Simulation summary

WTa2Bi2K2O12 (Pc) | r²SCAN | density: 8.01 g/cm³ | energy above competing phases: 21 meV/atom | cohesive energy: 5.75 eV/atom
KGeBrCl2 (P21/m) | r²SCAN+rVV10 | density: 3.03 g/cm³ | energy above competing phases: -7 meV/atom | cohesive energy: 3.24 eV/atom
Zn(SeCN)2 (I-4) | r²SCAN | computed least direct gap: 4.15 eV
RhCa4Li3N4 (Pm) | r²SCAN | computed least direct gap: 0.51 eV